Crystal & System & Functional & Remark & Result \\
\hline
a-MoO3 surface (4.1 OH nm⁻²) representing the native oxide of molybdenum & inhibitor layer of (dimethylamino)trimethylsilane (bound by SiMe3(NMe2) + H* → SiC3H9* + C2H7N), 1.46 nm² supercell, coverage of 0.7 molecules/nm² & r2SCAN+rVV10 & one patch of a glass that a learned potential made & mean surface-adsorbate Si-O bond length 1.71 Å; mean net Bader charge of the largest adsorbed fragment per molecule 0.93 e; shift in the slab cell's dipole moment on inhibitor coverage, relative to the uninhibited surface (positive end towards vacuum counted as positive) 0.45 e Å \\
amorphous TiO2 with 4.1 OH per nm² & inhibitor layer of bis(dimethylamino)dimethylsilane (bound by SiMe2(NMe2)2 + H* → SiC4H12N* + C2H7N), 1.46 nm² cell, 0.7 molecules per nm² & r2SCAN+rVV10 & one patch of a glass that a learned potential made & mean surface-adsorbate Si-O bond length 1.66 Å; mean net Bader charge of the largest adsorbed fragment per molecule 0.96 e; shift in the slab cell's dipole moment on inhibitor coverage, relative to the uninhibited surface (positive end towards vacuum counted as positive) 0.51 e Å \\
a-Al2O3 slab with 7.2 surface OH per nm² & inhibitor layer of (dimethylamino)trimethylsilane (bound by SiMe3(NMe2) + H* → SiC3H9* + C2H7N), 1.11 nm² supercell, coverage of 0.9 molecules/nm² & r2SCAN+rVV10 & one patch of a glass that a learned potential made; the slab has a lower form & mean surface-adsorbate Si-O bond length 1.61 Å; mean net Bader charge of the largest adsorbed fragment per molecule 0.83 e; shift in the slab cell's dipole moment on inhibitor coverage, relative to the uninhibited surface (positive end towards vacuum counted as positive) -0.05 e Å \\
a-SiO2 slab with 4.1 surface OH per nm² & inhibitor layer of (tert-butyl)(dimethylamino)dimethylsilane (bound by SiMe2(tBu)(NMe2) + H* → SiC6H15* + C2H7N), 1.45 nm² supercell, coverage of 0.7 molecules/nm² & r2SCAN+rVV10 & one patch of a glass that a learned potential made; the slab has a lower form & mean surface-adsorbate Si-O bond length 1.65 Å; mean net Bader charge of the largest adsorbed fragment per molecule 0.90 e; shift in the slab cell's dipole moment on inhibitor coverage, relative to the uninhibited surface (positive end towards vacuum counted as positive) 0.18 e Å \\
disordered RuO2 on Ru(0001) with an OH density of 3.8 nm⁻² (ruthenium native-oxide model) & full inhibitor layer of bis(dimethylamino)dimethylsilane (bound by SiMe2(NMe2)2 + H* → SiC4H12N* + C2H7N), 1.57 nm² supercell, coverage of 1.9 molecules/nm² & r2SCAN+rVV10 & its electronic state is in doubt; one patch of a glass that a learned potential made & mean surface-adsorbate Si-O bond length 1.67 Å; mean surface-adsorbate N-Ru bond length 2.15 Å; mean net Bader charge of the largest adsorbed fragment per molecule 0.99 e; shift in the slab cell's dipole moment on inhibitor coverage, relative to the uninhibited surface (positive end towards vacuum counted as positive) 0.93 e Å \\
a-HfO2 slab with 6.7 surface OH per nm² & inhibitor layer of trichloro(propyl)silane (bound by Si(nPr)Cl3 + H* → SiC3H7Cl2* + HCl), 1.19 nm² supercell, coverage of 0.8 molecules/nm² & r2SCAN+rVV10 & one patch of a glass that a learned potential made & mean surface-adsorbate Si-O bond length 1.59 Å; mean net Bader charge of the largest adsorbed fragment per molecule 0.80 e; shift in the slab cell's dipole moment on inhibitor coverage, relative to the uninhibited surface (positive end towards vacuum counted as positive) -0.48 e Å \\
amorphous Ta2O5 with 4.7 OH per nm² & inhibitor layer of trimethoxy(propyl)silane (bound by Si(nPr)(OMe)3 + H* → SiC5H13O2* + CH4O), 1.27 nm² cell, 0.8 molecules per nm² & r2SCAN+rVV10 & one patch of a glass that a learned potential made; the slab has a lower form & mean surface-adsorbate Si-O bond length 1.60 Å; mean net Bader charge of the largest adsorbed fragment per molecule 0.88 e; shift in the slab cell's dipole moment on inhibitor coverage, relative to the uninhibited surface (positive end towards vacuum counted as positive) 0.14 e Å \\
wurtzite-structure (B4) CoO(0001) with 5.7 bridging OH per nm², standing in for the native oxide of cobalt & full inhibitor layer of (dimethylamino)trimethylsilane (bound by SiMe3(NMe2) + H* → SiC3H9* + C2H7N), 1.40 nm² supercell, coverage of 2.8 molecules/nm² & r2SCAN+rVV10 & this layer may not form & mean surface-adsorbate Si-O bond length 1.64 Å; mean net Bader charge of the largest adsorbed fragment per molecule 0.79 e; shift in the slab cell's dipole moment on inhibitor coverage, relative to the uninhibited surface (positive end towards vacuum counted as positive) 0.59 e Å \\
hydroxylated rutile SnO2(110), with 4.7 terminal OH and 4.7 bridging OH per nm² & inhibitor layer of (dimethylamino)trimethylsilane (bound by SiMe3(NMe2) + H* → SiC3H9* + C2H7N), 1.29 nm² cell, 0.8 molecules per nm² & r2SCAN+rVV10 & this layer may not form & mean surface-adsorbate Si-O bond length 1.66 Å; mean net Bader charge of the largest adsorbed fragment per molecule 0.86 e; shift in the slab cell's dipole moment on inhibitor coverage, relative to the uninhibited surface (positive end towards vacuum counted as positive) 0.07 e Å \\
β-Si3N4(0001) surface with OH and NH densities of 6.0 and 6.0 nm⁻², respectively & inhibitor layer of trimethoxy(propyl)silane (bound by Si(nPr)(OMe)3 + H* → SiC5H13O2* + CH4O), 1.50 nm² supercell, coverage of 0.7 molecules/nm² & r2SCAN+rVV10 & the slab has a lower form; this layer may not form & mean surface-adsorbate Si-O bond length 1.63 Å; mean net Bader charge of the largest adsorbed fragment per molecule 0.88 e; shift in the slab cell's dipole moment on inhibitor coverage, relative to the uninhibited surface (positive end towards vacuum counted as positive) 0.75 e Å \\
amorphous Si2N2O with 1.7 NH2, 3.4 OH and 3.4 NH per nm² & inhibitor layer of (dimethylamino)trimethylsilane (bound by SiMe3(NMe2) + H* → SiC3H9* + C2H7N), 1.18 nm² cell, 0.8 molecules per nm² & r2SCAN+rVV10 & one patch of a glass that a learned potential made; the slab has a lower form & mean surface-adsorbate Si-O bond length 1.65 Å; mean net Bader charge of the largest adsorbed fragment per molecule 0.87 e; shift in the slab cell's dipole moment on inhibitor coverage, relative to the uninhibited surface (positive end towards vacuum counted as positive) 0.19 e Å \\